Computed values

compound  symmetry  system  theory  remark  result
Al4InP2N3  R3m  -  DFT (LDA)  doubtful: it includes the strain energy of another functional's geometry  formation energy per atom -0.75 eV per atom
ordered Na0.5K0.5TaS2  P-3m1  -  DFT-r2SCAN  -  electron effective mass 0.68 m_e
Sb4O2S2TeSe  Cm  -2% strain applied along the [010] axis  HSE06+D3(BJ)  -  calculated lowest direct bandgap 1.138 eV
NbAlCa2O6  I4/m  same cell size and shape as Sr2AlNbO6  optPBE-vdW  -  calculated band gap Eg 3.19 eV
ordered Hg0.5Zn0.5S0.25Te0.75  Pm  at 4 GPa  HSEsol  -  calculated band gap Eg 0.18 eV
Ir3Ca2Si  R-3m  -  SG4  -  mean atomic volume 17.0 Å^3/atom
VCa2O3  Immm  uniaxial ε_[010] = +1.6%, ε⊥ = 0  DFT-PBEsol  -  magnetization M 0.00 μB per atom
ordered Sc0.875Ga0.125N  I4/mmm  -  DFT-r2SCAN  -  harmonic average of the effective mass of holes over crystal directions 0.366 m_e
γ′-AlNi3  Pm-3m  -  DFT-HSE06  -  mean atomic volume 11.1 Å^3/atom
TaRb2SBr5  I4mm  -  rSCAN  doubtful: it includes the strain energy of another functional's geometry  formation energy per atom -1.62 eV per atom
Ge5Si  I-4m2  -  DFT (LDA)  -  calculated lowest direct bandgap 0.318 eV
AlPd2  Cmc2_1  -  r²SCAN-L  -  mean atomic volume 15.2 Å^3/atom
GaZnTiCa  F-43m  -  DFT-PBEsol  -  bulk modulus 69 GPa
SnV2O6  C2/c  -  DFT-r2SCAN  -  formation energy per atom -2.24 eV per atom
ordered BaMgTe0.5Se1.5  Pm  -  SevenNet-l3i5 (machine-learned potential)  -  formation energy per atom -1.46 eV per atom
Cu2ScYTe4  P2/m  -  optPBE-vdW  -  calculated lowest direct bandgap 0.597 eV
Cu4LiNb  F-43m  same cell size and shape as NbPdCu4  DFT-r2SCAN  -  intrinsic resistivity at 300 K 56.0 μΩ cm
CdCaSr4O6  C2/m  -  DFT-HSE06  -  mean atomic volume 15.8 Å^3/atom
ordered Cd0.8Hg0.2Se0.2Te0.8  I-4  -  WC  doubtful: it includes the strain energy of another functional's geometry  formation energy per atom -0.32 eV per atom
Li2KSb  R-3m  -  r²SCAN0  -  mean atomic volume 27.7 Å^3/atom
ScSF  P4/nmm  -  DFT-HSE06  -  mean atomic volume 13.7 Å^3/atom
ZnNiCa  Imma  same cell size and shape as CaNiAu  r²SCAN+rVV10  -  density of states N(E) averaged over approximately EF ± 0.2 eV 0.642 states/eV per atom
Al3AgZr2  R-3m  -  DFT-PBEsol  -  C33 240.0 GPa; C44 75.94 GPa; isotropically averaged Drude plasma energy 2.763 eV; ħω_p,ab 2.794 eV; Drude ħω_p (c-axis component) 2.701 eV; direction-averaged ρλ 20.51 10⁻¹⁶ Ω m²
ZrWS4  P-6m2  -  r²SCAN+D3(BJ)  -  density of states N(E) averaged over approximately EF ± 0.2 eV 0.310 states/eV per atom